Simulation summary

monoclinic ordered PbS0.4Se0.4Te0.2 (C2/m) / HSE06 (remark: doubtful: it includes the strain energy of another functional's geometry) / formation energy from the elements -0.54 eV/atom
monoclinic ordered MgGeP1.5As0.5 (Pm), P1 ordering, 58% unlike pairs / r2SCAN / formation energy from the elements -0.31 eV/atom
orthorhombic ordered TiPdGe0.5Si0.5 (Pmc21) / r²SCAN+D3(BJ)-ATM (remark: doubtful: it includes the strain energy of another functional's geometry) / formation energy from the elements -0.83 eV/atom
PdPbI6 (R-3m) / HSE06 (remark: doubtful: it includes the strain energy of another functional's geometry) / formation energy from the elements -0.42 eV/atom
tetragonal AlFe3Ti2 (P4/mmm) / PBEsol / formation energy from the elements -0.47 eV/atom
orthorhombic CdPb3S4 (Pmm2) / PET-OMat-S (machine-learned potential) / formation energy from the elements -0.52 eV/atom
covellite CuS / PBEsol / formation energy from the elements -0.24 eV/atom; vs expt.: formation enthalpy = -53.1 kJ/mol (298 K)
cubic Co7Ti (Fm-3m) / TPSS (remark: doubtful: it includes the strain energy of another functional's geometry) / formation energy from the elements -0.07 eV/atom
La3AuN3 (P4/mmm) / r2SCAN / formation energy from the elements -1.34 eV/atom
orthorhombic AuBa2In4Li (Amm2) / HSE06 / formation energy from the elements -0.49 eV/atom
trigonal S2Se4TaZr2 (P3m1) / r²SCAN-L (remark: doubtful: it includes the strain energy of another functional's geometry) / formation energy from the elements -1.21 eV/atom
monoclinic Cl6InLu (C2/c) / vdW-DF-cx (remark: doubtful: it includes the strain energy of another functional's geometry) / formation energy from the elements -1.87 eV/atom
rhombohedral Ca2Ni3Pt (R-3m) / WC / formation energy from the elements -0.43 eV/atom
CaRhO6Br (P312) / RPA@r²SCAN / formation energy from the elements -0.82 eV/atom
Pt2Co3In3 (P-62m) / PBEsol / formation energy from the elements 0.01 eV/atom
hexagonal Mo3NbS2Se6 (P-6m2) / r²SCAN+D3(BJ) / formation energy from the elements -0.86 eV/atom